Simulation summary

Sr2CoRu3Si4 [P-4m2] | r²SCAN | bare Drude plasma energy 3.27 eV | minimum unscreened plasma energy over polarizations 3.08 eV | lowest plasmon frequency 14.55 eV | solar absorptance of an opaque sample 52 % | visible light transmittance of a 10 nm film 34 % | width of the photon-energy range with hyperbolic dispersion 0.00 eV
KEuVO4 [Cmcm] | r²SCAN | magnitude of the Eu quadrupole coupling constant 332 MHz | highest Eu NQR frequency 98.9 MHz | electric field gradient (EFG) Vzz at vanadium nuclei -1.15 ×10²¹ V/m² | asymmetry parameter of the electric field gradient at V 0.04 | magnitude of the V quadrupole coupling constant 1.45 MHz | highest V NQR frequency 0.310 MHz
GdTaC2 [R-3m] | r²SCAN | ρλ figure of merit along the worst transport axis 49.1 ×10⁻¹⁶ Ω m²
BaCrSe2 [P4/nmm] | r2SCAN+rVV10 | V/N 27.2 Å^3/atom